First-principles data

Crystal & Space group & Theory & Remark & Alloy formation enthalpy from the R-3 parent compounds Hf$_2$Se$_3$ and Zr$_2$Se$_3$ [meV/atom] \\
\hline
rhombohedral HfZrSe$_3$ & R-3, rhombohedral & SG4 & doubtful: it includes the strain energy of another functional's geometry & 1.820 \\